{"formula": "substitutional Cl on the Al site at the Σ3 (111)[11̄0] symmetric tilt grain boundary of CsCl-type IrAl", "case": "substituting on the most open Al site, one solute atom per 0.62 nm²", "xc": "r²SCAN", "remark": "not checked against measurements", "segregation energy from substitutional solution in the IrAl bulk (negative when the solute is bound) [eV]": -1.91}